{"compound": "Bi3SbAs2", "space_group": "Cm, No. 8", "method": "r2SCAN", "crystal density [g/cc]": 8.19, "energy relative to competing phases [meV atom⁻¹]": 12, "cohesive energy Ec [eV/atom]": 2.53, "DOS at EF [per eV per atom]": 0.017}
{"compound": "Zr5Ga3", "space_group": "P6_3/mcm, No. 193", "method": "r2SCAN", "crystal density [g/cc]": 6.76, "energy relative to competing phases [meV atom⁻¹]": 4, "cohesive energy Ec [eV/atom]": 5.20, "DOS at EF [per eV per atom]": 0.63}
{"compound": "Ca4LaBi3O", "space_group": "P4/mmm, No. 123", "method": "r2SCAN", "crystal density [g/cc]": 6.04, "energy relative to competing phases [meV atom⁻¹]": 14, "cohesive energy Ec [eV/atom]": 4.07}
{"compound": "realgar (As4S4)", "space_group": "P21/c", "lab value": "density 3.56 g/cm³ (realgar, specific gravity)", "method": "r2SCAN+rVV10", "crystal density [g/cc]": 3.60, "energy relative to competing phases [meV atom⁻¹]": 22, "cohesive energy Ec [eV/atom]": 3.21}
{"compound": "ordered Ga0.2Al0.8Sb0.8As0.2", "space_group": "I-4, No. 82", "method": "r2SCAN", "crystal density [g/cc]": 4.40, "energy relative to competing phases [meV atom⁻¹]": 13, "cohesive energy Ec [eV/atom]": 3.35}
{"compound": "Mg2CdTe3", "space_group": "Imm2, No. 44", "method": "r2SCAN+rVV10", "crystal density [g/cc]": 4.46, "energy relative to competing phases [meV atom⁻¹]": 2, "cohesive energy Ec [eV/atom]": 2.93}
{"compound": "GdAuO3", "space_group": "Pbcm, No. 57", "method": "r2SCAN", "crystal density [g/cc]": 9.70, "energy relative to competing phases [meV atom⁻¹]": -24, "cohesive energy Ec [eV/atom]": 5.23}
{"compound": "Sr2HgSn", "space_group": "Fm-3m", "method": "r2SCAN", "crystal density [g/cc]": 6.29, "energy relative to competing phases [meV atom⁻¹]": -38, "cohesive energy Ec [eV/atom]": 2.57}